Calculated properties

Within HSE06, the N(O)–S(O) center in monoclinic hafnium oxide (remark: N_O–S_O(+5) may not be converged; the host may rearrange around N_O–S_O(+3); a level of N_O–S_O may be missing) is found to have a (5+/3+) level relative to the valence band maximum of 1.48 eV and a (5+/3+) level's depth below the conduction band minimum of 4.21 eV. A Ni(Zn) center in ZnCdS2 (space group P-4m2) was studied in HSE06, where its (0/-) level relative to the valence band maximum equals 2.28 eV and its (0/-) level's depth below the conduction band minimum equals 0.26 eV.